First-principles data

We ran HSE06 on r2SCAN geometries on an O atom (bonded to 2 In and 1 Ga; 1.82 Å from the defect) at interstitial H (charge +1; as a hydroxyl; nearest metals In at 2.4 Å, In at 2.6 Å, Ga at 2.7 Å, In at 3.1 Å and In at 3.3 Å) in amorphous 2:2:1 indium-gallium-zinc oxide (remark: such values missed their lab check; a learned potential made the glass; includes a lasting rearrangement of the glass) and found that its ¹⁷O quadrupole coupling constant (C_Q) is 5.12 MHz.